DFT results

Task: estimate the r²SCAN result for La2Co2Rh3B4 [Fmmm] (remark: the magnetic order is undecided).
Answer: maximum on-site magnetic moment 0.24 Bohr magnetons, saturation magnetic polarisation Js 0.00 T, absolute DOS spin polarization at EF 0.00 % and energy advantage of parallel spin alignment over the best alternative arrangement -2 meV per magnetic atom

Q: What does HSE06 give for La3N2Cl3 [Cmmm]?
A: The calculated lowest direct bandgap is 2.98 eV and the calculated SOC-corrected band gap is 2.97 eV.